AlSb on AlGa3Sb4 at +0.9% strain, cation first
functional: LDA
remark: positive if it keeps its carrier in the second material
VB offset: 0.319 eV
CB offset: 0.771 eV